formula  symmetry  functional  bulk modulus [GPa]
BaPbZr2O6  R3  GGA-PBE  107
CsPrCdTe3  Cmcm  r2SCAN+rVV10  20